a Si vacancy near the interface of HfSiO4 on Si(001), 1.8 Å into the Si from interface 1, the upper (001) face of Si against HfSiO4, at a site bonded to 4 Si by hybrid DFT (HSE06) (remark: one site in one model; the defect moves or rebonds away from this site; includes a wider rearrangement of the stack; this method missed its lab check) → transition level above valence band of Si (+1/0) 0.67 eV, transition level below conduction band of Si (+1/0) 0.46 eV, transition level above valence band of amorphous HfSiO4 (+1/0) 3.44 eV, transition level below conduction band of amorphous HfSiO4 (+1/0) 2.46 eV
O vacancy with extra N near the Si(001)/SiO$_{2}$ interface, model 3, 0.3 Å into the Si from interface 1 by hybrid DFT (HSE06) (remark: one site in one model; a metastable level; includes a wider rearrangement of the stack; its depth differs with its charge; this method missed its lab check) → transition level above valence band of Si (+1/0) 0.75 eV
Si dangling bond (backed by two N and one O) with added O near the interface of Si4O5N2 on Si(001), 4.1 Å into the amorphous Si4O5N2 from interface 1 by TASK (remark: one site in one model; a lower structure may be missing; the passivant also bonds to other atoms; its rebonding leaves an atom further out short of a bond; the same calculation in HSE06 missed its lab check) → transition level above valence band of Si (0/-1) 0.84 eV
a Si vacancy near the interface of HfO2 on Si(001), 3.0 Å into the Si from interface 2, the lower (001) face of Si against HfO2, at a site bonded to 4 Si by HISS (remark: one site in one model; one charge is only metastable; the same calculation in HSE06 missed its lab check) → transition level above valence band of Si (-1/-2) 1.68 eV